Calculated properties

B2GP-PLYP-D3(BJ)//ωB97X-D3(BJ) gives the gas-phase dissociative electron attachment e⁻ + Ru(C4H6)(CO)2 → Ru(CO)2⁻ + 1,3-C4H6 (ligand: butadiene) (remark: not checked against measurements) a thermodynamic threshold (T = 0 K) of 1.41 eV.

DD-PBE0 on HSE06 geometries gives interstitial N next to interstitial N in 4H-SiC (P63mc) (4H polytype, charge +1, spin 1/2, about C1 symmetry) (remark: this charge is never the stable one) a total spin population on the C atoms of 0.41 electrons, a total spin population on the N atoms of 0.36 electrons and a total spin population on the Si atoms of 0.22 electrons.

ωB97M-V//ωB97X-D3(BJ) gives the gas-phase dissociation ZrCl3(Me-amd)⁺ → ZrCl2(Me-amd)⁺ + Cl (Me-amd: N,N'-dimethylacetamidinato) (remark: not checked against measurements) a dissociation energy D_0 of 2.39 eV.

rev-vdW-DF2//r²SCAN+rVV10 predicts that the reaction [C4H9S]* + Hf(NEtMe)4 → NEtMe* + [C4H9S]Hf(NEtMe)3 (Hf(NEtMe)4 = tetrakis(ethylmethylamido)hafnium) at a full inhibitor layer of butanethiol (bound by BuSH + OH* → C4H9S* + H2O; 3.3 per nm²), less one molecule per cell, on a-HfO2 slab with 6.7 surface OH per nm² (1.19 nm² of surface per supercell) (remark: not checked against measurements; one patch of a glass that a learned potential made) has a ΔE, separated reactants → adsorbed products of 0.50 eV.

DD-PBE0 on r²SCAN+rVV10 geometries predicts that TiO2 in the rutile structure ((111) film strained 50% of the way to the lattice of SnO2, space group Cc) (remark: not checked against measurements) has a theoretical electronic band gap of 3.18 eV.

B2GP-PLYP-D3(BJ)//ωB97X-D3(BJ) predicts that F⁻ formation from gaseous BF2(NH3) by electron-induced ion-pair dissociation, leaving BF(NH3)⁺ (remark: not checked against measurements) has a thermodynamic threshold (T = 0 K) of 9.25 eV.

RPBE//rev-vdW-DF2 predicts that the reaction Ru(C6H6)(tmm)* → Ru(CH2C(CH)CH2)(C6H6)* + H* on Ru(0001) precovered with 12.6 O per nm² (1.59 nm² cell, tmm: trimethylenemethane) (remark: this method puts whole depositions too far uphill; includes a transfer of charge that depends on the cell, and is probably overstated) has a reaction energy E_rxn, non-interacting separate adsorbates of 2.32 eV.

DFT (r2SCAN) gives the point defect Li_Ti in C54-TiSi2 (remark: not checked against measurements) a P_min, lowest principal value of the elastic dipole tensor P_ij (P > 0 for expansion) of -2.2 eV, a second-largest principal component of the elastic dipole tensor (positive if the defect expands the lattice) of 1.2 eV and a largest eigenvalue of the defect force-dipole tensor (positive when the defect expands the lattice) of 4.2 eV.